Calculated properties

GFN1-xTB (tight binding) run on tetragonal titanium(II) sulfide (No. 129), on the lattice of ZrS (remark: doubtful) finished: K0 = 44 GPa
PBEsol run on rhombohedral BeSTeZn (No. 160) finished: K0 = 63 GPa
PBE+D4 run on Cs3RbH4 (Pm-3m) finished: K0 = 10 GPa
PBEsol run on cubic barium fluoride finished: K0 = 63 GPa; vs measured: bulk modulus = 56.82 GPa (298 K, isothermal)